Calculated properties

Compound; Case; Theory; Remark; Harmonic vibrational frequency [cm-1]
(101)-oriented alpha-cristobalite SiO₂ with 4.9 Q3 Si-OH surface sites per nm²; "band of the torsion of OH bonded to Ta (mixed with the Ta-O stretch of OH bonded to Ta; the higher in wavenumber of 2 such; one mode per cell) at the reacting site before the step Ta-O-H* + HfCl4 → Ta-O-HfCl3* + HCl (earlier: TaCl5 binds at O-H and loses Cl as HCl, then H2O replaces the grafted group's Cl with OH, releasing HCl (four times)), cell area 1.6 nm²"; rev-vdW-DF2; "such values missed their lab check in r2SCAN+rVV10; less sure, as it couples to atoms that were held"; 761
hydroxylated monoclinic HfO₂(1̄11) slab carrying 2.3 bridging and 2.3 terminal OH groups per square nanometer; gain peak (mostly the S-O stretch of O bonded to S) in the infrared difference spectrum (after less before, reacting groups only, field normal to the surface, 20 cm-1 line width) of the step OH* + MeSO3H → O3SMe* + H2O, cell area 1.3 nm²; r2SCAN+rVV10; "such values missed their lab check in r2SCAN+rVV10; the product may have lower forms"; 1252